Simulation summary

AM05 gives V2CSn MAX phase a density of states within about 0.2 eV of the Fermi energy of 0.731 states/eV per atom.
HSE06 predicts that Ta2Ti2GeSi (P4mm) has a density of states within about 0.2 eV of the Fermi energy of 0.372 states/eV per atom.
HSEsol predicts that Ta3W4Ru (Pmm2) has a density of states within about 0.2 eV of the Fermi energy of 0.571 states/eV per atom.
rVV10 predicts that MoIrGe (Imma) has a density of states within about 0.2 eV of the Fermi energy of 0.582 states/eV per atom.
WC gives Ta4GaInC2 (P-6m2) a density of states within about 0.2 eV of the Fermi energy of 0.408 states/eV per atom.
HSE06 gives BaPt3Ga2 (P6/mmm) (remark: doubtful) a density of states within about 0.2 eV of the Fermi energy of 0.300 states/eV per atom.
r2SCAN predicts that ZrRh2Ga (I4/mmm) has a density of states within about 0.2 eV of the Fermi energy of 0.267 states/eV per atom, an avg. Fermi velocity vF of 6.995 10⁵ m/s, an intraband plasma frequency ωp (E ∥ c) of 7.897 eV, an orientation-averaged ρλ product of 15.69 10⁻¹⁶ Ω m² and a (ρλ)_c of 5.861 10⁻¹⁶ Ω m².
rVV10 predicts that NbMo2Se2Te4 (P3m1) (at 1.5 gigapascals) has a density of states within about 0.2 eV of the Fermi energy of 0.513 states/eV per atom.
PBEsol predicts that ScPt6In (P4/mmm) has a density of states within about 0.2 eV of the Fermi energy of 0.658 states/eV per atom, a G_VRH of 87.89 GPa, an E_Hill of 233.6 GPa, a stiffness matrix element C11 of 315.2 GPa, a stiffness matrix element C12 of 184.5 GPa and a stiffness matrix element C13 of 185.4 GPa.
WC gives MgYAlSn2 (P3m1) a density of states within about 0.2 eV of the Fermi energy of 0.198 states/eV per atom.
r2SCAN+D3(BJ)-ATM predicts that C49 HfGe2 ((001) biaxial strain, ε = -0.75%) has a density of states within about 0.2 eV of the Fermi energy of 0.252 states/eV per atom, an elastic strain energy of 1.400 meV atom⁻¹ and an average in-plane normal stress (+ tensile, − compressive) of -1.716 GPa.
WC gives Au3Ge (Pm-3m) a density of states within about 0.2 eV of the Fermi energy of 0.297 states/eV per atom.
r2SCAN gives ZrAu (Cmcm) a density of states within about 0.2 eV of the Fermi energy of 1.051 states/eV per atom, an avg. Fermi velocity vF of 2.581 10⁵ m/s, an isotropically averaged Drude plasma energy of 3.623 eV and an orientation-averaged ρλ product of 13.04 10⁻¹⁶ Ω m².
LAK predicts that Zr6GaGe (P-6m2) (remark: doubtful) has a density of states within about 0.2 eV of the Fermi energy of 0.521 states/eV per atom.
HSE06 predicts that BaSr2SnN (P4/mmm) has a density of states within about 0.2 eV of the Fermi energy of 0.871 states/eV per atom, a G_VRH of 24.95 GPa, an E_Hill of 61.67 GPa, a stiffness matrix element C11 of 72.58 GPa, a stiffness matrix element C12 of 33.94 GPa and a stiffness matrix element C13 of 22.84 GPa.
LDA predicts that W2Cu3Zn (P4/mmm) (fixed W2Ir3Zn cell) has a density of states within about 0.2 eV of the Fermi energy of 0.435 states/eV per atom.